DFT results

monoclinic HfO2 (P2_1/c), hydrogen interstitial (H(i)), charge 0, spin 1/2, about C1 symmetry, nucleus: O with 4 Hf at 2.12 to 2.25 Å and 1 H at 2.20 Å, 2.2 Å from the atom with the most spin | HSE06 hybrid DFT (remark: this charge is never the stable one) | a_iso(¹⁷O): -31.5 MHz | anisotropic ¹⁷O hyperfine coupling constant b (A∥ = a + 2b): -8.07 MHz | ¹⁷O NQCC: -0.71 MHz | EFG asymmetry (Vxx − Vyy)/Vzz: 0.78 | spin density integrated over the atom's Voronoi cell: 0.047 electrons | site-projected net spin of s character (PAW sphere): 0.004 electrons
α-quartz SiO2 (P3_221), vacancy-hafnium pair (V(O)–Hf(Si)), charge -1, spin 1/2, about C1 symmetry, nucleus: O with 2 Si at 1.60 to 1.62 Å, 3.58 Å from the atom with the most spin | r²SCAN on HSE06 geometries (remark: a lower, rearranged state exists; in a test radical the isotropic part was over 25% off the all-electron value) | a_iso(¹⁷O): -14.7 MHz | anisotropic ¹⁷O hyperfine coupling constant b (A∥ = a + 2b): -1.22 MHz
alpha-Al2O3, vacancy-carbon pair (V(Al)–C(Al)), charge -1, spin 1/2, about C1 symmetry, nucleus: O with 3 Al at 1.87 to 1.94 Å, with the most spin | r²SCAN on HSE06 geometries (remark: in a test radical the isotropic part was over 25% off the all-electron value) | a_iso(¹⁷O): -87.0 MHz | anisotropic ¹⁷O hyperfine coupling constant b (A∥ = a + 2b): -105 MHz